Simulation summary

Fe2Rh3Si (space group P4/mmm), double counting: fixed, bands: r2scan, kelvin: 600
functional: r2SCAN+DMFT at 600 K with a fixed double counting, paramagnetic
paramagnetic DMFT band gap: 0.0 eV
largest long-time local moment (z component, paramagnetic DMFT): 2.70 μB
maximum instantaneous local moment along a single axis (DMFT): 2.90 μB

tetragonal MgHf3Mo (space group P4/nmm)
functional: DFT (r2SCAN)
volume: 20.7 Å³ per atom

CsTe3I (space group C2)
functional: DFT (r2SCAN)
volume: 41.4 Å³ per atom

triclinic AsF (space group P-1)
functional: r2SCAN+rVV10
formation enthalpy: -1.51 eV/atom

orthorhombic CuNi4Se5 (space group Pmma)
functional: r2SCAN+rVV10
maximum on-site magnetic moment: 1.10 μB
magnetic polarization J: 0.00 T
absolute value of the spin polarization at EF: 0.00 %

InAlSnO5 (space group P2/m)
functional: PET-MAD, harmonic, on a structure that the potential relaxed and DFT didn't
minimum optical mode frequency at Γ from a machine-learning force field (MLFF, imaginary modes negative): 44 1/cm
ω_max(Γ) (MLIP, no LO-TO splitting): 857 1/cm
lowest cell-doubling zone-boundary phonon frequency (MLIP, imaginary modes shown as negative): 23 1/cm
wavenumber of the largest imaginary mode from a machine-learned force field (written as negative, 0 if absent): 0 1/cm
highest phonon wavenumber calculated with a machine-learning force field: 859 1/cm
MLIP-predicted mean phonon wavenumber: 398 1/cm

cuprite Cu2O
functional: r2SCAN+U+rVV10
mass density: 6.20 g/cm³
energy above the lowest-energy combination of other phases: -19 meV per atom
expt.: density = 6 g/cm³ (cubic)

cubic CoNi3Si8(1 0 0) surface (space group Pm-3m), no spin
functional: DFT (r2SCAN)
electron work function: 4.64 eV

hexagonal CaH2 (space group P-62m)
functional: DFT (r2SCAN)
total magnetic moment per atom: 0.00 Bohr magnetons per atom

NaTi2Se3 (space group P63/mmc)
functional: DFT (r2SCAN)
volume: 20.7 Å³ per atom

monoclinic MnFeHfN3 (space group Pc)
functional: DFT (r2SCAN)
formation enthalpy: -0.93 eV/atom

monoclinic Cs4SnGe8 (space group Cm)
functional: DFT (r2SCAN)
volume: 38.1 Å³ per atom

monoclinic Er8Mn3Mo5O28 (space group C2)
functional: r2SCAN+U
remark: 4f moments left out; the magnetic order is undecided
total magnetic moment per atom: 0.00 Bohr magnetons per atom

trigonal Fe2Pd3CuAl6(11-20) surface (space group P-3m1)
functional: DFT-PBEsol
E_surf: 1.68 J/m^2

rhombohedral Pd3Te2 (space group R32)
functional: r2SCAN+rVV10
mass density: 9.02 g/cm³
E_coh per atom: 4.06 eV/atom
total DOS at the Fermi energy: 0.334 per eV per atom
expt.: Pd3Te2 (Rh3Te2 type, Cmcm): density = 9.87 g/cm³ (X-ray density, X-ray diffraction)

tetragonal Li2VN2(0 0 1) surface (space group P42/nmc)
functional: DFT (r2SCAN)
electron work function: 2.64 eV

cubic SrTiO3 (space group Pm-3m)
functional: diffusion Monte Carlo on cohesion (with LDA's fixed nodes)
E_coh (DMC): 6.19 eV/atom

PdSiSe3 (space group Cmmm)
functional: r2SCAN+rVV10
formation enthalpy: -0.43 eV/atom

BaBe2N2 (space group I4/mcm)
functional: SCAN
mass density: 4.55 g/cm³

Ti2AlC MAX phase(10-10) surface
functional: DFT (r2SCAN)
E_surf: 2.08 J/m^2

triclinic Sc3AsSe6 (space group P1)
functional: r2SCAN+rVV10
formation enthalpy: -1.48 eV/atom

FeRhAl2 (space group P4/mmm), (101) surface
functional: DFT-PBEsol
E_surf: 2.52 J/m^2

trigonal CoIn2Te4 (space group P-3m1)
functional: r2SCAN+rVV10
volume: 30.9 Å³ per atom

tetragonal MnCoIr2 (space group P4/mmm)
functional: DFT (r2SCAN)
formation enthalpy: -0.23 eV/atom